Computed values

crystal; space group; system; method; remark; result
triclinic MgHgSn2As3P; #1; ε_biax = +1.5% in the (001) plane; HSE06 hybrid DFT; -; "computed Eg^dir 0.552 eV; E(ε) − E(0) 2.784 meV atom⁻¹; mean biaxial stress (tension positive) 1.087 GPa"
tetragonal intermetallic HfTiAu2; #99; -; optB88-vdW; -; volume 18 Å³ per atom
SrCa2SSe2; Immm; -; DFT (PBEsol); -; E_form -2.1 eV/atom
tetragonal Zn4S2SeTe; #115; -; r2SCAN meta-GGA; -; volume 22 Å³ per atom
rhombohedral BaMgC2O6; #148; -; r2SCAN+D4; -; electron band mass 0.94 m_e
Cs2AgTlCl4F2; I4/mmm; -; r2SCAN+SOC; doubtful: the cell and its end members may not have kept one structure; mixing enthalpy with respect to Fm-3m Cs2AgTlF6 and Fm-3m Cs2AgTlCl6 29.39 meV atom⁻¹
trigonal In3BN3P; #156; ε_biax = -2% in the (11-20) plane; r2SCAN+SOC; -; "E(ε) − E(0) 10.57 meV atom⁻¹; mean biaxial stress (tension positive) -5.762 GPa"
cubic intermetallic Ni3Pb; #221; lattice parameters set to Pt3Pb values; DFT (PBEsol); without LO-TO splitting; highest optical phonon frequency at Γ 105 cm⁻¹